| crystal | symmetry | theory | electron-phonon resistivity at 300 K [micro-ohm cm] |
|---|---|---|---|
| BaAu | R-3m | DFT (r2SCAN) | 31.9 |